First-principles data

At the r²SCAN+rVV10 level, tetragonal (P42/nmc) ZrO2 with Ca on 3.12% of the cation sites and compensating vacancies on 1.56% of the O sites (stress-free, one quasi-random Zr31CaO63 cell) (remark: this method missed its lab check) shows a mean static permittivity (at fixed strain) of 45.6, a lowest principal static permittivity (at fixed strain) of 19.8, a middle principal static permittivity (at fixed strain) of 56.1 and a highest principal static permittivity (at fixed strain) of 60.8.

According to optB86b-vdW, a 3-layer stack of MoS2 in AbA CaC AcA stacking (sites lettered from the bottom, anions in capitals) (remark: not checked against measurements) has a spacing between the facing atomic planes of layers 1 and 2 (from the bottom) of 3.039 Å and a spacing between the facing atomic planes of layers 2 and 3 (from the bottom) of 3.060 Å.